[HSE06@PBE] Zn4S3Se in P3m1, No. 156, +3.6% shear, axes [0001] and [1-100]: calculated direct gap Eg,dir = 2.460 eV
[PBE+D3] zinc blende InP: calculated direct gap Eg,dir = 0.555 eV; vs experiment: band gap = 1.42 eV
[rSCAN] rhombohedral BiAlO3 in R3c: calculated direct gap Eg,dir = 3.425 eV
[PBE0@PBE] WMoO6 in P4cc, No. 103, (100) in-plane biaxial strain of -0.5%: calculated direct gap Eg,dir = 3.085 eV